Calculated properties

1. Sc₂InAlN₄ (scandium indium aluminum nitride) in Cm: PBEsol0 calculated smallest valence-to-conduction band gap at the same k-point 3.357 eV
2. Ga₃Te₄ (gallium telluride) in Fd-3m: PBE+D3 calculated electronic band gap 0.00 eV
3. LuNbO4 in Pmc21: PBE ΔEf -3.02 eV/atom
4. intermetallic NiCoAl₂ in P4/mmm, keeping the RhCoAl₂ lattice: PBE mean NN distance 2.530 Å, mean bond length between the Ni site and its 14 nearest neighbours 2.718 Å
5. AlV2O4 in Fd-3m, started as Imma: r2SCAN+rVV10 (remark: not the ground state) DOS within ~0.4 eV of EF 0.432 states/eV per atom, near-EF spin polarization 99.31 %
6. intermetallic LiRhPtBi in F-43m: PBEsol DOS within ~0.2 eV of EF 0.899 states/eV per atom, avg. Fermi velocity vF 2.916 10⁵ m/s
7. intermetallic Ni₂Cu₃Al₃ in P-6m2: PBE DOS within ~0.2 eV of EF 0.489 states/eV per atom
8. BiSbSeTe₂, isolated sheet: PBE (remark: doubtful) ionization potential 5.26 eV
9. S₃Se₅W₄ in Cm, -3.6% (100) biaxial strain, out-of-plane dimension fixed: GFN1-xTB (tight binding) elastic strain energy 34.82 meV atom⁻¹, avg. in-plane stress (+ = tension) -9.242 GPa
10. Mg2AsI in R3m: LDA (remark: doubtful) directionally averaged hole effective mass (harmonic mean) 0.275 m_e
11. AsLiO₂ in R-3m: PBE atomic volume 10.9 Å3/atom
12. FeTaO2S2 in P2/m: PET-OMat-S (machine-learned potential) atomic volume 15.3 Å3/atom
13. ReWSe4 in P-6m2: LDA DOS within ~0.2 eV of EF 0.586 states/eV per atom, maximum local spin moment 0.001 Bohr magnetons
14. In₃Ga₃AlAs₇ (indium gallium aluminum arsenide) in R3m: PBE atomic volume 26.2 Å3/atom
15. Sn3SiGe4 in P3m1, +0.5% biaxial strain in the (0001) plane: GFN1-xTB (tight binding) elastic strain energy 0.524 meV atom⁻¹, avg. in-plane stress (+ = tension) 0.582 GPa
16. GeSb₂Se₄ in R-3m: r²SCAN (remark: doubtful) DOS within ~0.2 eV of EF 0.339 states/eV per atom